Calculated properties

Crystal & Symmetry & System & Functional & Remark & Result \\
\hline
C$_{4}$Ti$_{5}$ & I4/m, #87 & - & LDA & - & DOS near E$_{F}$ (about ±0.2 eV) 0.299 states/eV per atom \\
WCo7 & Fm-3m & - & r²SCAN & - & DOS near E$_{F}$ (about ±0.2 eV) 0.901 states/eV per atom; spin polarisation in the vicinity of the Fermi level -52.94 %; maximum local spin moment 2.128 μB \\
Au$_{3}$BiIn & P3m1, #156 & +2% biaxial strain in the (0001) plane & WC & - & DOS near E$_{F}$ (about ±0.2 eV) 0.369 states/eV per atom; average in-plane stress (tensile positive) 2.486 GPa \\
Ge$_{2}$MnNiSr & I$\bar{4}$m2, #119 & -0.5% biaxial strain in the (110) plane & PBEsol & - & DOS near E$_{F}$ (about ±0.2 eV) 0.668 states/eV per atom; spin polarisation in the vicinity of the Fermi level 9.70 %; maximum local spin moment 2.707 μB; elastic strain energy 0.379 meV atom⁻¹; average in-plane stress (tensile positive) -0.610 GPa \\
Ge$_{4}$VW & C2/m, #12 & -0.8% biaxial strain in the (100) plane & SCAN & - & DOS near E$_{F}$ (about ±0.2 eV) 0.364 states/eV per atom \\
NiPt$_{2}$Ru$_{3}$ & P3m1, #156 & - & LDA & - & DOS near E$_{F}$ (about ±0.2 eV) 1.275 states/eV per atom \\
WGa2OF5 & I4mm & - & PBEsol & doubtful: the average over energy may be far from the value at the Fermi level itself, and can even change the other way & DOS near E$_{F}$ (about ±0.2 eV) 0.578 states/eV per atom \\
Sr2Au6Ge & Fm-3m & on the lattice of Sr2Au6Sn & PBEsol & - & DOS near E$_{F}$ (about ±0.2 eV) 0.327 states/eV per atom \\
Ag$_{6}$InNi$_{2}$ & Immm, #71 & - & LDA & - & DOS near E$_{F}$ (about ±0.2 eV) 0.396 states/eV per atom \\
GaIn$_{3}$Te$_{4}$ & Pmmm, #47 & -2.4% uniaxial strain along [010] & r²SCAN & - & DOS near E$_{F}$ (about ±0.2 eV) 0.412 states/eV per atom; elastic strain energy 4.224 meV atom⁻¹; applied uniaxial stress (σ > 0 for tension) -1.978 GPa \\
Ta2CoAl3 & R-3m & - & PBEsol & - & DOS near E$_{F}$ (about ±0.2 eV) 0.791 states/eV per atom \\
Nb$_{5}$Te$_{4}$ & I4/m, #87 & +2% uniaxial strain along [001] & LDA & - & DOS near E$_{F}$ (about ±0.2 eV) 0.669 states/eV per atom \\
P$_{4}$SSc$_{5}$ & I4/mmm, #139 & - & r²SCAN & - & DOS near E$_{F}$ (about ±0.2 eV) 0.190 states/eV per atom; G$_{VRH}$ 72.80 GPa; polycrystalline Young's modulus (Hill) 176.9 GPa; C11 195.4 GPa; C12 77.40 GPa; C13 38.06 GPa \\
RuSi2 & P4/mmm & - & SCAN & - & DOS near E$_{F}$ (about ±0.2 eV) 0.245 states/eV per atom; Fermi-surface average of v$_{F}$ 4.342 10⁵ m/s \\
CsCl-type iron monosilicide & - & -1.5% uniaxial strain along [001], other dimensions held & LDA & - & DOS near E$_{F}$ (about ±0.2 eV) 0.373 states/eV per atom; elastic strain energy 3.784 meV atom⁻¹; applied uniaxial stress (σ > 0 for tension) -8.002 GPa \\
Cu$_{4}$RhTa & F$\bar{4}$3m, #216 & - & WC & - & DOS near E$_{F}$ (about ±0.2 eV) 0.290 states/eV per atom \\